Th2O2S (P-3m1, no. 164) was studied in DFT-PBEsol, where its shear modulus μ equals 69 GPa and its Young's modulus equals 181 GPa.